DFT results

crystal & case & theory & remark & log10 of the rate constant in cm³ molecule⁻¹ s⁻¹ (100 °C, high-pressure limit) & log10 of the rate constant in cm³ molecule⁻¹ s⁻¹ (200 °C, high-pressure limit) & log10 of the rate constant in cm³ molecule⁻¹ s⁻¹ (300 °C, high-pressure limit) & log10 of the rate constant in cm³ molecule⁻¹ s⁻¹ (400 °C, high-pressure limit) \\
\hline
gas-phase ligand exchange Ir(acac)(CO)2 + Al(CH3)2Cl → IrCl(CO)2 + Al(acac)(CH3)2 & acac: acetylacetonate & transition-state theory with Eckart tunneling on PW6B95-D3(BJ)//ωB97X-D3(BJ) & not checked against measurements; overstated, as the saddle lies below the reactants & -10.2 & -11.3 & -12.0 & -12.5 \\
protonolysis reaction TiBr$_4$(g) + CH$_3$OH(g) → Ti(CH$_3$O)Br$_3$(g) + HBr(g) & - & transition-state theory with Eckart tunneling on PW6B95-D3(BJ)//ωB97X-D3(BJ) & the same calculation in ωB97M-V missed its lab check on rates & -17.2 & -16.4 & -15.9 & -15.5 \\
addition WO₂Cl₂(g) + SiH₄(g) → WH(O)(SiH₃O)Cl₂(g) & - & transition-state theory with Eckart tunneling on PBE0-D3(BJ)//ωB97X-D3(BJ) & not checked against measurements; may be far slower at low pressure & -21.6 & -19.8 & -18.7 & -17.8 \\
exchange reaction Ti(CH$_3$)Cl$_3$(g) + Si$_2$H$_6$(g) → TiH(CH$_3$)Cl$_2$(g) + SiH$_3$SiH$_2$Cl(g) & - & transition-state theory with Eckart tunneling on PW6B95-D3(BJ)//ωB97X-D3(BJ) & not checked against measurements & -29.8 & -26.6 & -24.5 & -23.0 \\